Nd2YTaN4 in C2/c, (20-1) surface by r²SCAN (remark: on (20−1), N next to Nd, H to N and Nd) → NH₃ dissociation barrier relative to the adsorbed molecule at the r2SCAN level 0.43 eV, NH₃ dissociation TS energy (r2SCAN) -0.28 eV
Lu₄GaTe₃(101̄) surface in P2/c, monoclinic by r²SCAN (remark: on (10−1), N next to Lu, H to Ga and Lu) → NH₃ dissociation barrier relative to the adsorbed molecule at the r2SCAN level 0.94 eV, NH₃ dissociation TS energy (r2SCAN) -0.25 eV, r²SCAN co-adsorption energy of adjacent NH₃ fragments -1.21 eV
CaEu2As4 in Fdd2, (311) surface by r²SCAN (remark: on the As side of (311), N next to Ca and Eu, H to As and Ca) → NH₃ dissociation barrier relative to the adsorbed molecule at the r2SCAN level 1.06 eV, energy barrier for dissociating gaseous NH₃ on the surface (r²SCAN) 0.09 eV, NH₃ dissociation TS energy (r2SCAN) 0.09 eV
Al4BiSb3 in I-42m, (102) surface by r²SCAN (remark: on (102), N next to Al, H to Sb) → NH₃ dissociation barrier relative to the adsorbed molecule at the r2SCAN level 1.42 eV, NH₃ dissociation TS energy (r2SCAN) -0.08 eV, r²SCAN co-adsorption energy of adjacent NH₃ fragments -0.50 eV
CuAu-ordered Ga₀.₅Al₀.₅As(112) surface by r²SCAN (remark: on (112), N next to Al, H to As) → NH₃ dissociation barrier relative to the adsorbed molecule at the r2SCAN level 1.14 eV, NH₃ dissociation TS energy (r2SCAN) -0.44 eV, r²SCAN co-adsorption energy of adjacent NH₃ fragments -0.78 eV
GaAl2GeSiAs3 in R3m, (11-20) surface by r²SCAN (remark: on (11−20), N next to Al, H to Si) → NH₃ dissociation barrier relative to the adsorbed molecule at the r2SCAN level 0.71 eV, r²SCAN co-adsorption energy of adjacent NH₃ fragments -1.47 eV, NH₃ dissociation TS energy (r2SCAN) -1.02 eV
Eu4MgC3P2 in Pnma, (010) surface by r²SCAN (remark: on (010), N next to Eu, H to Eu and P) → NH₃ dissociation barrier relative to the adsorbed molecule at the r2SCAN level 0.52 eV, NH₃ dissociation TS energy (r2SCAN) -0.48 eV, r²SCAN co-adsorption energy of adjacent NH₃ fragments -0.91 eV
Y5GaTe4 in C2/c, (10-1) surface by r²SCAN (remark: on (10−1), N next to Y, H to Ga and Y) → NH₃ dissociation barrier relative to the adsorbed molecule at the r2SCAN level 0.95 eV, r²SCAN co-adsorption energy of adjacent NH₃ fragments -1.16 eV, NH₃ dissociation TS energy (r2SCAN) -0.12 eV
SrTi2N3 in Immm, (010) surface by r²SCAN (remark: on (010), N next to Sr, H to N and Sr) → NH₃ dissociation barrier relative to the adsorbed molecule at the r2SCAN level 0.51 eV, NH₃ dissociation TS energy (r2SCAN) -0.16 eV
HfTi3C3N in Pm, (101) surface by r²SCAN (remark: on the HfTi3C2N2 side of (101), N next to Hf, H to C and Hf) → NH₃ dissociation barrier relative to the adsorbed molecule at the r2SCAN level 0.79 eV, NH₃ dissociation TS energy (r2SCAN) -0.14 eV
TiNi₁₄Si(101) surface in P4/mmm, tetragonal by r²SCAN (remark: on the TiNi7 side of (101), N next to Ti, H to Ni and Ti) → NH₃ dissociation barrier relative to the adsorbed molecule at the r2SCAN level 0.81 eV, NH₃ dissociation TS energy (r2SCAN) -0.5 eV
ordered Ba₁.₅Sr₀.₅Ge(010) surface in Pmc2₁, orthorhombic by r²SCAN (remark: on (010), N next to Ba, H to Ba and Ge) → NH₃ dissociation barrier relative to the adsorbed molecule at the r2SCAN level 0.50 eV, NH₃ dissociation TS energy (r2SCAN) -0.09 eV
HfCu₆Ga₂Al₂Ge₂(010) surface in Immm, orthorhombic by r²SCAN (remark: on the HfGa2Ge2 side of (010), nearest to Ga and Hf) → NH₃ dissociation barrier relative to the adsorbed molecule at the r2SCAN level 1.16 eV, NH₃ dissociation TS energy (r2SCAN) -0.18 eV, r²SCAN co-adsorption energy of adjacent NH₃ fragments -0.84 eV
TaW₃B₄(001) surface in Pmm2, orthorhombic by r²SCAN (remark: on the first side of (001), N next to W, H to B and W) → NH₃ dissociation barrier relative to the adsorbed molecule at the r2SCAN level 1.49 eV, energy barrier for dissociating gaseous NH₃ on the surface (r²SCAN) 0.26 eV, r²SCAN co-adsorption energy of adjacent NH₃ fragments 0.02 eV, NH₃ dissociation TS energy (r2SCAN) 0.26 eV
GaAl₂Ge₂As₃(112̄0) surface in R3m, rhombohedral by r²SCAN (remark: on (11−20), N next to Al, H to Ge) → NH₃ dissociation barrier relative to the adsorbed molecule at the r2SCAN level 0.93 eV, NH₃ dissociation TS energy (r2SCAN) -0.76 eV, r²SCAN co-adsorption energy of adjacent NH₃ fragments -1.04 eV
La₄Sn₂NF(120) surface in Pmn2₁, orthorhombic by r²SCAN (remark: on (120), N next to La, H to La and N) → NH₃ dissociation barrier relative to the adsorbed molecule at the r2SCAN level 0.63 eV, NH₃ dissociation TS energy (r2SCAN) -0.32 eV
UHf3C4 in Pm-3m, (100) surface by r²SCAN (remark: on the UHfC2 side of (100), N next to U, H to C and U) → NH₃ dissociation barrier relative to the adsorbed molecule at the r2SCAN level 0.68 eV, NH₃ dissociation TS energy (r2SCAN) -0.03 eV
YCr4C4 in I4/m, (130) surface by r²SCAN (remark: on (130), N next to Y, H to C and Y) → NH₃ dissociation barrier relative to the adsorbed molecule at the r2SCAN level 0.86 eV, NH₃ dissociation TS energy (r2SCAN) -0.1 eV
La₄GeN₃(101) surface in P2₁/m, monoclinic by r²SCAN (remark: on (101), N next to La, H to La and N) → NH₃ dissociation barrier relative to the adsorbed molecule at the r2SCAN level 0.42 eV, NH₃ dissociation TS energy (r2SCAN) -0.25 eV
ScCuGe(112̄1) surface in P6̄2m, hexagonal by r²SCAN (remark: on the CuGe side of (11−21), nearest to Sc) → NH₃ dissociation barrier relative to the adsorbed molecule at the r2SCAN level 0.92 eV, NH₃ dissociation TS energy (r2SCAN) -0.42 eV
Th4Ge3Bi in I4/mmm, (100) surface by r²SCAN (remark: on (100), N next to Th, H to Ge and Th) → NH₃ dissociation barrier relative to the adsorbed molecule at the r2SCAN level 1.00 eV, NH₃ dissociation TS energy (r2SCAN) -0.08 eV, r²SCAN co-adsorption energy of adjacent NH₃ fragments -0.74 eV
Y₁₅Ga₃TeS₁₁(2̄31) surface in P1, triclinic by r²SCAN (remark: on the first side of (−231), N next to Y, H to Ga and Y) → NH₃ dissociation barrier relative to the adsorbed molecule at the r2SCAN level 0.87 eV, r²SCAN co-adsorption energy of adjacent NH₃ fragments -1.17 eV, NH₃ dissociation TS energy (r2SCAN) -0.17 eV
NbFe₂Ni₈Ga₅(110) surface in P4/mmm, tetragonal by r²SCAN (remark: on the NbNi4Ga3 side of (110), N next to Nb, H to Nb and Ni) → NH₃ dissociation barrier relative to the adsorbed molecule at the r2SCAN level 1.00 eV, NH₃ dissociation TS energy (r2SCAN) -0.47 eV, r²SCAN co-adsorption energy of adjacent NH₃ fragments -1.40 eV
YNiSn in Pnma, (101) surface by r²SCAN (remark: on (101), N next to Y, H to Ni and Y) → NH₃ dissociation barrier relative to the adsorbed molecule at the r2SCAN level 0.61 eV, NH₃ dissociation TS energy (r2SCAN) -0.48 eV, r²SCAN co-adsorption energy of adjacent NH₃ fragments -1.60 eV
SrCa₃Zr₁₆C₁₂N₈(0001) surface in R3̄m, rhombohedral by r²SCAN (remark: on (0001), N next to Sr, H to N and Sr) → NH₃ dissociation barrier relative to the adsorbed molecule at the r2SCAN level 0.16 eV, NH₃ dissociation TS energy (r2SCAN) -0.77 eV
Th₄N₅H(001) surface in P2/m, monoclinic by r²SCAN (remark: on (001), N next to Th, H to N and Th) → NH₃ dissociation barrier relative to the adsorbed molecule at the r2SCAN level 0.29 eV, NH₃ dissociation TS energy (r2SCAN) -0.38 eV
GaAlSb2 in P-4m2, (112) surface by r²SCAN (remark: on (112), N next to Al, H to Sb) → NH₃ dissociation barrier relative to the adsorbed molecule at the r2SCAN level 1.34 eV, NH₃ dissociation TS energy (r2SCAN) -0.12 eV, r²SCAN co-adsorption energy of adjacent NH₃ fragments -0.60 eV
MgNi₄In(100) surface in F4̄3m, cubic by r²SCAN (remark: on (100), nearest to Ni) → NH₃ dissociation barrier relative to the adsorbed molecule at the r2SCAN level 0.91 eV, NH₃ dissociation TS energy (r2SCAN) -0.06 eV, r²SCAN co-adsorption energy of adjacent NH₃ fragments -1.12 eV
ErScBi₂(101̄0) surface in P3̄m1, trigonal by r²SCAN (remark: on (10−10), N next to Er and Sc, H to Bi and Sc) → NH₃ dissociation barrier relative to the adsorbed molecule at the r2SCAN level 1.08 eV, NH₃ dissociation TS energy (r2SCAN) -0.22 eV
Sr₄Zn₂Ge(101) surface in Pnma, orthorhombic by r²SCAN (remark: on the first side of (101), N next to Sr, H to Ge and Sr) → NH₃ dissociation barrier relative to the adsorbed molecule at the r2SCAN level 0.57 eV, NH₃ dissociation TS energy (r2SCAN) -0.22 eV, r²SCAN co-adsorption energy of adjacent NH₃ fragments -1.54 eV
Ca₂CrN₃(110) surface in P1̄, triclinic by r²SCAN (remark: on (110), nearest to Ca and N) → NH₃ dissociation barrier relative to the adsorbed molecule at the r2SCAN level 0.18 eV, NH₃ dissociation TS energy (r2SCAN) -0.78 eV, r²SCAN co-adsorption energy of adjacent NH₃ fragments -1.52 eV
HfCu₆Zn₂Al₂Si₂(101) surface in Immm, orthorhombic by r²SCAN (remark: on the HfCu2Al2 side of (101), nearest to Cu and Hf) → NH₃ dissociation barrier relative to the adsorbed molecule at the r2SCAN level 0.89 eV, NH₃ dissociation TS energy (r2SCAN) -0.38 eV, r²SCAN co-adsorption energy of adjacent NH₃ fragments -1.45 eV